Computed values

Formula	Case	Method	Remark	Result
substitutional C on an O site with added F near the amorphous Al2O3/amorphous InGaZnO4 interface	in the amorphous InGaZnO4, 1.2 Å away from interface 1	TASK	one site in one model; the glass itself may hold the carrier; a nearby site is lower; a lower state of another sort isn't counted; includes a wider rearrangement of the stack; its depth differs with its charge; the same calculation in HSE06 missed its lab check	trap energy ET − EV for the +3/-1 transition, with respect to the a-InGaZnO4 valence band 2.37 eV
missing gallium atom with added H near the interface of amorphous HfO2 on amorphous InGaZnO4	in the amorphous InGaZnO4, 1.0 Å away from interface 1	HISS	one site in one model; a metastable level in HSE06; the defect moves or rebonds away from this site; includes a wider rearrangement of the stack; the same calculation in HSE06 missed its lab check	trap energy ET − EV for the -1/-2 transition, with respect to the a-InGaZnO4 valence band 1.78 eV